First-principles data

- Br2FPu (space group P63/mmc): r²SCAN+rVV10 magnetic moment 1.25 μB/atom